First-principles data

compound  space group  case  functional  remark  result
amorphous In-Ga-Zn oxide (In:Ga:Zn = 1:4:1)  -  metal with a share of the trapped electrons at an O vacancy holding one H (charge -1; with two electrons trapped on metals)  r2SCAN ΔSCF  not checked against measurements; a learned potential made the glass; some sites include a lasting rearrangement of the glass; most sites are probably less stable than at charge +1  site-to-site variation (1σ) in the In 3d core-level shift across the 4 sites where the atom in question is In 0.37 eV
clean W(110)  -  surface W atom (bonded to 10 W, and to S of the adsorbate; 0.1 Å above the adsorbate-free surface's top heavy atom; one of 2 alike) beside the adsorbed product of the step EtSH → SEt* + H* (EtSH dissociates at a bond to H), adsorbed at a surface density of 0.88 × 10¹⁴ per cm²  r2SCAN on r2SCAN+rVV10 geometries  the product may have lower forms  initial-state Bader charge of W (no core hole) 0.18 e; final-state partial charge on W from Bader analysis, including the charge of the core hole -0.41 e
a 3-atom Cu cluster on Si(100)-(2×1), with one OH and one H on each dimer, and every OH on the same side of the row  -  -  r2SCAN+rVV10  this method missed its lab check; reactions weren't searched for, so a lower one may exist  energy of the configuration with broken surface bonds relative to the lowest-energy intact one -0.35 eV
gas-phase negative ion formation via e⁻ + RuOF3 → RuF3 + O⁻  -  -  r2SCAN-D4//ωB97X-D3(BJ)  not checked against measurements  0 K thermochemical threshold energy 2.97 eV
rutile-structured TiO2 with 1 bismuth substituted for titanium and 1 interstitially incorporated hydrogen per 8 formula units  -  lowest-energy arrangement identified, unstressed, P1, a ≤ b in the ideal rutile setting, single-domain constant-strain response at 0 K  r2SCAN+rVV10 with PBEsol's Born charges and ε∞  this method missed its lab check; the cell is polar, so this may be a frozen ferroelectric's response; undoped rutile TiO2 comes out much too soft  dielectric constant along c between fields of ±1 MV/cm 71.0; P(1 MV/cm) − P(0) along c in the stiffer sense 6.14 μC/cm2; volumetric energy density stored at a c-axis bias of 1 MV/cm of the stiffer polarity 3.04 J/cm³; polarization change ΔP from 0 to 1 MV/cm along the softer of the ±c directions 6.25 μC/cm2; energy storage density at 1 MV/cm in the softer direction along the c axis 3.12 J/cm³
cubic calcium fluoride  Fm-3m, cubic  C1 fluorite lattice, fully relaxed shear along [110] on the (001) plane  PBEsol  past the first instability in r2SCAN  true stress in shear at 21% strain 5.36 GPa; true stress in shear at 24.5% strain 5.54 GPa; true stress in shear at 28% strain 5.39 GPa
orthorhombic CaIrSn2  Cmcm, orthorhombic  at the r2SCAN equilibrium geometry, lattice constants ordered a < c < b  LAK  -  average Fermi velocity 6.85 ×10⁵ m/s
gaseous Hf(SH)  -  name: (sulfanyl)hafnium  binary-encounter-Bethe (BEB) theory on Hartree-Fock orbitals with an ωB97M-V threshold  not checked against measurements; its ionization threshold is unsure; Hartree-Fock's electronic state may differ from DFT's  8 eV total electron ionisation (EI) cross-section 0.432 Å²; 10 eV total electron ionisation (EI) cross-section 1.54 Å²; 12 eV total electron ionisation (EI) cross-section 2.78 Å²; 15 eV total electron ionisation (EI) cross-section 4.65 Å²; 20 eV total electron ionisation (EI) cross-section 7.01 Å²; 30 eV total electron ionisation (EI) cross-section 9.28 Å²
a-InGaZnO4 cooled at a rate of 270 × 10¹² K/s  -  O atom (bonded to 1 Ga and 3 Zn; 3.92 Å from the defect) at interstitial H (charge -1; as H on metal; nearest metals Ga at 1.7 Å, In at 2.3 Å, Ga at 2.5 Å, Ga at 2.6 Å and Zn at 3.1 Å)  LAK on r2SCAN geometries  such values missed their lab check; a learned potential made the glass; usually not the lowest form at this charge  ¹⁷O C_Q -2.68 MHz
an isolated pair of neutral Si and Se atoms  -  lowest electronic state found, head-on collision, by centre-of-mass energy  scalar-relativistic r2SCAN  not checked against measurements  distance of closest approach at 1000 eV 0.4942 Å; distance of closest approach at 3000 eV 0.3249 Å
gaseous V(OMe)3⁺  -  doublet, cation of: trimethoxovanadium  ωB97X-D3(BJ)  -  vibrational zero-point energy 3.445 eV
(100)-cut slab of B1-MgO (Fm-3m) with 8 cationic layers and vacuum on both sides  -  2×2 lateral supercell (A = 35 Å²), top and bottom surfaces each carrying 1 NH3  r2SCAN+rVV10  the same calculation in HSE06 missed its lab check; sensitive to the arrangement of H; the k-mesh can miss a band edge  ionization energy from the bulk VBM averaged over both surfaces 3.96 eV